{"compound": "CuLaP2", "space_group": "I-4m2, no. 119", "method": "r2SCAN meta-GGA", "cell volume per atom [A^3/atom]": 19}
{"compound": "N3SO2F (fluorosulfuryl azide)", "space_group": "Cc, no. 9", "system": "under 1 GPa pressure", "method": "MGGAC", "calculated minimum direct band gap [eV]": 5.330}